## Pd5Sn, (110)-oriented slab, slab thickness ca. 9 Å, Miller indices {111} referred to the underlying cubic lattice
r2SCAN results
work function: 4.95 eV

## cubic LaPdSi (space group No. 198)
r2SCAN+SOC results
D(E) averaged from about 0.4 eV below to about 0.4 eV above EF: 0.507 states/eV per atom

## tetragonal Pt3Al (space group No. 140), molybdenum substituting for aluminum (Mo_Al), 1-in-8 replacement
r2SCAN+D3(BJ)-ATM results
substitution energy: 1.86 eV

## tetragonal Co3ZnGa2 (space group No. 123)
r2SCAN results
calculated Eg: 0.00 eV

## RhAuSn2 (space group P-3m1)
vdW-DF3-opt2 results
D(E) averaged from about 0.2 eV below to about 0.2 eV above EF: 0.453 states/eV per atom
average band velocity magnitude at EF: 7.992 10⁵ m/s

## orthorhombic LiBa2Sr2Bi3O12 (space group No. 69)
r2SCAN results
electron effective mass: 0.32 m₀

## ordered InSiTe0.5S2.5, free-standing 2D crystal
r2SCAN results
remark: doubtful: the cell and its end members may not have kept one structure
enthalpy of mixing from the two-dimensional end members InSiTe3 and InSiS3 of the same structure type: 14.55 meV per atom

## Y2RhAl4Ge2 (space group I4/mmm), (100) surface, 4.2 Å film
N12 results
D(E) averaged from about 0.2 eV below to about 0.2 eV above EF: 0.450 states/eV per atom

## orthorhombic CdZn2Te3 (space group No. 36), bismuth substituting for tellurium (Bi_Te) (next to 1 Cd and 3 Zn), 1-in-18 replacement
HSE06 results
calculated widest gap in the density of states around EF: 1.325 eV
calculated energy of the lowest unoccupied state relative to the highest occupied state: 0.000 eV
largest atomic spin magnetic moment: 0.197 μ_B

## L10 NiPt (space group P4/mmm), Zn substituting for Pt, 1 in 16
BEEF-vdW results
D(E) averaged from about 0.4 eV below to about 0.4 eV above EF: 1.392 states/eV per atom
spin polarization near the Fermi level: -37.30 %
net magnetic moment of the simulation cell (spin only): 15.22 μ_B
largest atomic spin magnetic moment: 0.677 μ_B

## B1 cadmium monoxide(001) slab, 7.1 Å thick film
r2SCAN results
ionization potential (IP): 5.00 eV

## tetragonal AgCd2GaSe4(100) slab (space group No. 121), 12.0 Å thick film
HISS results
CBM depth below vacuum: 4.76 eV

## Zr3TaWC5 (space group R3m), V substituting for Zr (site 3 of 3), 1 in 12
r2SCAN+SOC results
D(E) averaged from about 0.4 eV below to about 0.4 eV above EF: 0.228 states/eV per atom

## tetragonal Mg2Sc3Hf (space group No. 123), neutral magnesium vacancy (V_Mg), 24-atom cell, μi = μi(pure element)
r2SCAN results
ΔEf: 1.96 eV

## hexagonal ZrAuIn(10-10) slab (space group No. 189), 6.2 Å thick film
HSE06 results
calculated Eg: 0.00 eV

## tetragonal Hf2Ga2Al (space group No. 127), titanium substituting for hafnium (Ti_Hf), 1-in-16 replacement
HSE06 results
substitution energy: 0.37 eV

## hexagonal PdNi5(11-20) slab (space group No. 187), 7.6 Å thick film
HSE06 results
calculated Eg: 0.00 eV

## monoclinic MgLaCu2Ga2 (space group No. 12), neutral lanthanum vacancy (V_La), 24-atom cell, μi = μi(pure element)
r2SCAN results
ΔEf: 3.89 eV

## YPdNiIn (space group F-43m), (110) surface, 9.3 Å film
HSE06 results
work function: 3.32 eV

## trigonal NbTi2Si3C6 (space group No. 156), scandium substituting for titanium (Sc_Ti) (site 1 of 2), 1-in-6 replacement
PBEsol results
substitution energy: 0.41 eV

## TlAsTe2 (space group R3m), neutral Tl vacancy, 28-atom cell
HSE06 results
calculated widest gap in the density of states around EF: 0.901 eV
calculated energy of the lowest unoccupied state relative to the highest occupied state: 0.000 eV
expt.: undoped TlAsTe2 (amorphous): optical gap = 0.62 eV (300 K)

## triclinic trisilver arsenate (Ag3AsO4) (space group No. 2)
r2SCAN results
lattice constant a: 4.986 Å
b-axis lattice constant: 5.643 Å
lattice parameter c: 9.651 Å

## monoclinic ordered Hf0.125Zr0.875N (space group No. 12), fluorine substituting for nitrogen (F_N) (site 4 of 4), 1-in-24 replacement
r2SCAN results
substitution energy: 0.45 eV

## trigonal Ta3W2Mo2P7 (space group No. 156), neutral boron at an interstitial site (B_i), supercell of 42 atoms
HSE06 results
D(E) averaged from about 0.4 eV below to about 0.4 eV above EF: 0.317 states/eV per atom